crystal, symmetry, functional, calculated minimum vertical gap between the valence and conduction bands [eV]
MgHgSn2P4, I-4, HSE06, 1.35
gadolinium vanadate, "I4₁/amd, tetragonal", HSE06, 4.52